Simulation summary

According to HSE06, Ti₄Pd₃CaO₁₂ (Im3̄, cubic) has a calculated band gap E_g of 2.15 eV.
At the HSE06 level, KTiO₄H₃ (R3, rhombohedral) shows a calculated band gap E_g of 6.39 eV.
At the HSE06 level, MoSeBr (F4̄3m, cubic) shows a calculated band gap E_g of 1.72 eV.
At the DD-RSH-CAM with spin-orbit coupling level, Hg3ZnS4 (P-43m) shows a calculated band gap E_g of 1.27 eV.